Calculated properties

[DD-PBE0 on HSE06 geometries] α-quartz SiO2 (P3221), Hf on Si's site next to Hf on Si's site, charge -1, spin 1/2, about C1 symmetry, nucleus: O with 2 Hf at 1.93 to 1.97 Å, 1.97 Å from the atom with the most spin (remark: the sign means little, as η is near 1): C_Q(¹⁷O) = 1.25 MHz
[G0W0@ωB97X-D3(BJ)//ωB97X-D3(BJ)] gaseous RhI2, name: rhodium diiodide (remark: not checked against measurements; a ground state's spin is unsure): binding energy of occupied level 7 counted down from the HOMO, degenerate levels counted once = 10.7 eV, binding energy of occupied level 8 counted down from the HOMO, degenerate levels counted once = 10.9 eV, binding energy of occupied level 9 counted down from the HOMO, degenerate levels counted once = 11.5 eV, binding energy of occupied level 10 counted down from the HOMO, degenerate levels counted once = 12.4 eV, binding energy of occupied level 11 counted down from the HOMO, degenerate levels counted once = 13.0 eV, binding energy of occupied level 12 counted down from the HOMO, degenerate levels counted once = 13.8 eV
[r²SCAN+rVV10] unsupported 8-cation-layer Hf0.5Zr0.5O2 (100) slab cleaved from the tetragonal P42/nmc phase, indexed on a 3.6 × 3.6 × 5.2 Å cell, Hf and Zr in alternate planes, with 3 HCl taken up on each face per 37 Å² cell (remark: not checked against measurements; some molecules are loosely bound and turn easily; sensitive to the arrangement of H; the k-mesh can miss a band edge): mean electron affinity χ of the two faces, referenced to the bulk conduction band minimum = 3.69 eV
[HSE06 on r²SCAN+rVV10 geometries] HfO2 in the tetragonal P42/nmc phase with 3.12% anion-site N substitution and compensating vacancies on 1.56% of the O sites, clamped to the polar phase's (111) plane at -2% biaxial strain, in its own lowest orientation, Hf32O61N2 cell (remark: the same calculation in r2SCAN+rVV10 missed its lab check; the tetragonal cell is distorted, and is tetragonal only on average): energy relative to the polar orthorhombic Pca2_1 film = 15.0 meV per formula unit